Simulation summary

Compound & Case & Theory & Remark & Log10 of the uptake rate on W(110) over that on SiO2 (150 °C) & Log10 of the uptake rate on W(110) over that on SiO2 (250 °C) & Log10 of the uptake rate on W(110) over that on SiO2 (350 °C) \\
\hline
clean W(110) vs. amorphous SiO$_{2}$ with 4.1 OH/nm² & initial uptake of dicarbonyl(cyclopentadienyl)(ethyl)ruthenium with no inhibitor, precursor at 10 Pa & transition-state theory on optB88-vdW//r²SCAN+rVV10 (no better than guessing on published processes) & r2SCAN+rVV10 missed its lab check on sticking probabilities; first steps on ideal surfaces, not a film's selectivity; one patch of a glass that a learned potential made; the slab has a lower form; this approach missed its lab check on selectivity; uptake on SiO2 is rough; uptake on W(110) may be too high & 3.1 & 3.5 & 3.8 \\